First-principles data

| Formula | Method | Orbital moment per Co atom (M ∥ a) [μB] |
|---|---|---|
| ThCr2Si2-type SrCo2P2 | r²SCAN with spin–orbit coupling | 0.009 |